{"formula": "low-density amorphous form of SiO2", "case": "one Ar atom, diffusion bottleneck of a single cell, in an Si8O8 ring, centered 2.36 Å from the closest atom of the guest-free glass, closest contact d(Ar–O) = 2.73 Å", "xc": "PBE0-D3(BJ) on r2SCAN+rVV10 geometries", "remark": "not checked against measurements; the glass is a bond-switching model", "gas permeation barrier, taken as the maximum insertion energy along the easiest path through the glass with respect to the free gas [eV]": 0.74, "E_TS − E_min for diffusion (TS: highest point of the easiest path through the glass, min: lowest-energy site) [eV]": 0.95}